{"compound": "Cd4TeSeS2", "space_group": "#121", "system": "Cd vacancy, in the growth that favours it most", "method": "r²SCAN+rVV10 with HSE06 band edges", "defect formation energy at the valence band maximum (q = +4) [eV]": 2.17, "defect formation energy at the valence band maximum (q = +3) [eV]": 1.70, "defect formation energy at the valence band maximum (q = +2) [eV]": 1.39, "defect formation energy at the valence band maximum (q = +1) [eV]": 2.28, "defect formation energy at the valence band maximum (q = 0) [eV]": 2.14, "defect formation energy at the valence band maximum (q = -1) [eV]": 2.80}
{"compound": "Ca2Sb2S5", "space_group": "P21/c", "system": "S vacancy, site 4e at 0.5 0.01 0.65", "method": "r²SCAN+rVV10 with HSE06 band edges", "remark": "further charges may be stable", "transition level (2+/0) above Ev [eV]": 0.76, "transition level (2+/0) below Ec [eV]": 1.39}
{"compound": "strontium gallate", "space_group": "#14", "system": "Li substitutional on Sr, site 4e at 0.22 0.61 0.23", "method": "r²SCAN with HSE06 band edges", "remark": "further charges may be stable", "emission bandwidth at room temperature for electron capture by a center of charge 0 [eV]": 0.73}
{"compound": "weberite-type Ag2MgInF7 (011) surface", "system": "top layer half a plane of F, then F, from the bulk band edges", "method": "r²SCAN", "E_vac − E_VBM [eV]": 7.62}
{"compound": "pyrochlore LHO", "space_group": "#227", "system": "O vacancy, site 48f at 0.42 0.12 0.12", "method": "r²SCAN with HSE06 band edges", "remark": "further charges may be stable", "luminescence band width at room temperature for capture of a hole by the defect with charge +1 [eV]": 0.64}
{"compound": "FeAlF6 (01-12) surface", "space_group": "#148", "system": "top layer F, then 2 F", "method": "r²SCAN+U", "ESS − EV (filled surface states) [eV]": 1.79, "tensile surface stress τ averaged over in-plane directions [N/m]": 0.4}
{"compound": "strontium orthogermanate", "space_group": "#70", "system": "Sr vacancy, in the growth that favours it most", "method": "r²SCAN with HSE06 band edges", "formation energy (EF = Eg/2) [eV]": 1.67}
{"compound": "β-gallia", "system": "pair made of a Fe substitutional on Ga and a Be substitutional on Ga", "method": "PBE0", "association energy (Be_{Ga}^{0} + Fe_{Ga}^{+} ⇌ (Be_{Ga}–Fe_{Ga})^{+}, energy released on pairing) [eV]": 0.36, "association energy (Be_{Ga}^{0} + Fe_{Ga}^{0} ⇌ (Be_{Ga}–Fe_{Ga})^{0}, energy released on pairing) [eV]": 0.16, "association energy (Be_{Ga}^{-} + Fe_{Ga}^{0} ⇌ (Be_{Ga}–Fe_{Ga})^{-}, energy released on pairing) [eV]": 0.06, "association energy (Be_{Ga}^{-} + Fe_{Ga}^{-} ⇌ (Be_{Ga}–Fe_{Ga})^{2-}, energy released on pairing) [eV]": -0.30}